Calculations on the reaction Rh(CH2CHCHCH2)(Cp)* → Rh(CH2CHCHCH2)* + (Cp)* on Rh(211) precovered with 7.9 O per nm² (in-plane cell area 1.78 nm²) with harmonic transition-state theory on r2SCAN+rVV10//rev-vdW-DF2 (remark: the same calculation in rev-vdW-DF2 missed its lab check on clean surfaces' barriers; the layer rearranges into a higher form than its reference, and a lower one may exist; the saddle is mainly another motion than the bond's breaking; the slab's lower magnetic state isn't used; may be too fast, as any rise to the separated fragments isn't counted) yield a log10 of the rate constant of the forward reaction in s⁻¹ at 200 °C of 7.7, a log10 of the rate constant of the forward reaction in s⁻¹ at 300 °C of 8.7, a log10 of the rate constant of the forward reaction in s⁻¹ at 400 °C of 9.3 and a base-10 logarithm of the reaction probability per incident gas molecule at 300 °C, if not blocked by the layer of 0.0.

With harmonic transition-state theory on rev-vdW-DF2, we obtain for the reaction Mo(PhEt)2* → Mo(cyclo[C(CHCH3)CHCHCHCHCH])(PhEt)* + H* on Mo(321) (PhEt: ethylbenzene) (remark: this method missed its lab check on barriers; an adsorbate's ring lies on the surface, and has nearly left its metal) a log10 of the rate constant of the forward reaction in s⁻¹ at 200 °C of 9.4, a log10 of the rate constant of the forward reaction in s⁻¹ at 300 °C of 9.9 and a log10 of the rate constant of the forward reaction in s⁻¹ at 400 °C of 10.3.

Calculations on scission of surface-bound IrCl(CO)3 into surface-bound IrCl(CO)2 and CO on Ir(111) predosed with Si to 7.8 atoms/nm² (in-plane cell area 1.03 nm²) with harmonic transition-state theory on rev-vdW-DF2 (remark: this method missed its lab check on clean surfaces' barriers; a bond is so stretched that an adsorbate may be little more than its pieces; it may split as it lands; the barrier may be far too high, as the path may not begin at the reactant's lowest pose; only an estimate, as no saddle converged; may be too fast, as any rise to the separated fragments isn't counted) yield a log10 of the rate constant of the forward reaction in s⁻¹ at 200 °C of 6.3, a log10 of the rate constant of the forward reaction in s⁻¹ at 300 °C of 7.5 and a log10 of the rate constant of the forward reaction in s⁻¹ at 400 °C of 8.3.

Calculations on O3(ads) → O2(ads) + O(ads) on Ru(0001) at a PF3 precoverage of 2.9 nm⁻² (in-plane cell area 1.02 nm²) with harmonic transition-state theory on rev-vdW-DF2 (remark: this method missed its lab check on clean surfaces' barriers; an adsorbed state may be short-lived; only a state on top of the layer, and a chemisorbed one may have been missed; it may split as it lands; no saddle was found on the path) yield a log10 of the rate constant of the forward reaction in s⁻¹ at 200 °C of 12.7, a log10 of the rate constant of the forward reaction in s⁻¹ at 300 °C of 12.9 and a log10 of the rate constant of the forward reaction in s⁻¹ at 400 °C of 13.1.

Calculations on the reaction Ni(Me-amd)2* + H* → Ni(Me-amd)* + HMe-amd* on Ni/Si-terminated NiSi(010) (axes b < a < c) (HMe-amd: N,N'-dimethylacetamidine, Me-amd: N,N'-dimethylacetamidinate) with harmonic transition-state theory on rev-vdW-DF2 (remark: this method missed its lab check on barriers; the surface itself rearranges; only an estimate, as no saddle converged) yield a 200 °C forward rate constant per site at unit coverages, log10(k/s⁻¹) of 5.4, a 300 °C forward rate constant per site at unit coverages, log10(k/s⁻¹) of 6.8, a 400 °C forward rate constant per site at unit coverages, log10(k/s⁻¹) of 7.8 and a log10 of the reverse reaction rate per site in s⁻¹ at unit coverages and 300 °C of 2.4.

Calculations on the reaction AlH(acac)* → Al(acac)* + H* on Al-terminated NiAl(100) (acac: acetylacetonate) with harmonic transition-state theory on rev-vdW-DF2 (remark: this method missed its lab check on barriers) yield a log10 of the rate constant of the forward reaction in s⁻¹ at 200 °C of 7.8, a log10 of the rate constant of the forward reaction in s⁻¹ at 300 °C of 8.8, a log10 of the rate constant of the forward reaction in s⁻¹ at 400 °C of 9.6 and a log10 of the reverse reaction rate per site in s⁻¹ at unit coverages and 300 °C of 10.4.